At the DFT-PBE level, a neutral silicon-on-nickel antisite in titanium nickel silicide (TiNiSi2) (space group P4/mmm) (32 atoms per supercell) shows a mean density of states in a window of roughly ±0.4 eV centred on EF of 0.477 states/eV per atom.